DFT results

Within r2SCAN+rVV10 shifted to the HSE06 gap, Cs3I2Cl [P-3m1, trigonal] is found to have an onset of direct absorption at 1 per μm of 5.06 eV, a calculated onset above band gap of 0.04 eV, an onset of direct absorption at 10 per μm of 5.52 eV, a direct absorption at 589 nm of 0.00 per μm and an efficiency of an ideal solar cell 0.5 μm thick by direct absorption of 0.0 %. Within r2SCAN meta-GGA, Hf2Zn3 intermetallic [Cmcm, orthorhombic] is found to have a volume of 17.2 Å³/atom. CaV2TeO8 [C2/m, monoclinic] was studied in r2SCAN meta-GGA, where its electrons per atom (filled shells, V 3d) equals 3.0, its band centre from the valence band top (filled shells, V 3d) equals -4.16 eV, its electrons per atom (filled shells, Te 5s) equals 1.6, its band centre from the valence band top (filled shells, Te 5s) equals -8.41 eV, its electrons per atom (filled shells, Te 5p) equals 1.5 and its band centre from the valence band top (filled shells, Te 5p) equals -6.18 eV. ScHf2Fe9 intermetallic [R-3m, rhombohedral] was studied in r2SCAN meta-GGA, where its net magnetic moment equals 1.52 μB/atom.